First-principles data

silicon-I, C–S complex ($\mathrm{C_{i}}$–$\mathrm{S_{Si}}$), charge +1, spin 1/2, about Cs symmetry, nucleus: Si with 4 Si at 2.35 Å, 5.43 Å from the atom with the most spin, mean of 2 alike by r2SCAN on HSE06 geometries => Voronoi atomic spin population ρ 0.008 electrons